Computed values

Al4PAsSb2 (space group P3m1) / DFT-r2SCAN / lowest q = 0 optical phonon frequency ν$_{opt}$ (minus sign if imaginary) 45.60 cm-1